Simulation summary

[r²SCAN] Hf2Co17 [R-3m], (10-11) surface: WF = 4.36 eV
[r²SCAN] ZrPdPb [P63/mmc], (11-20) surface: WF = 4.33 eV
[r²SCAN] FePd5As [P4/mmm], (001) facet: WF = 5.12 eV
[r²SCAN+rVV10] CaAuAs [P63/mmc], (10-13) surface: WF = 3.11 eV
[r²SCAN] HfZr2Rh3 [Immm], (001) facet: WF = 3.94 eV
[r²SCAN+rVV10] Rb6Au2Se [Immm], (121) facet: WF = 1.89 eV
[r²SCAN] B2 MgAu, (211) facet: WF = 3.94 eV
[r²SCAN] CaCo2Ge2 [I4/mmm], (116) facet: WF = 3.82 eV
[r²SCAN] Au7CdAl2 [I4/mmm], (112) facet: WF = 4.63 eV
[r²SCAN] Mn4Fe2Ga3 [P-3m1], (11-20) facet: WF = 4.47 eV
[r²SCAN+rVV10] Ca2Sb [I4/mmm], (112) facet: WF = 3.07 eV
[r²SCAN] Mo2MnB2 [P4/mbm], (301) facet: WF = 4.39 eV
[r²SCAN] Cs2Pd3 [R-3m], (0001) facet: WF = 1.18 eV
[r²SCAN+rVV10] CuHgTe2 [I-42d], (110) surface: WF = 5.36 eV
[r²SCAN] Zr2Rh5Ga [Pbam], (041) facet: WF = 4.52 eV
[r²SCAN] Ho2NiSi [P21/m], (100) facet, no spin: WF = 3.07 eV
[r²SCAN] Ca2Cu6P5 [I4/mmm], (107) surface: WF = 4.17 eV
[r²SCAN] V8MoTc2 [C2/m], (100) facet: WF = 3.76 eV
[r²SCAN] C15 NaPt2 [Fd-3m], (111) surface: WF = 3.39 eV
[GGA-PBEsol] Hf3Fe2Si3 [Cmcm], (130) facet, no spin: WF = 4.39 eV
[r²SCAN] vanadium dioxide [C2], (100) facet: WF = 5.22 eV; vs lab value: VO2 (P21/c): work function = 4.81 eV
[r²SCAN] Hf3Nb2Ga3 [P63/mcm], (0001) surface: WF = 3.64 eV
[r²SCAN+rVV10] KCuSe2 [Pmmm], (021) facet: WF = 3.62 eV
[r²SCAN] Zr2Ir [I4/mcm], (112) facet: WF = 3.80 eV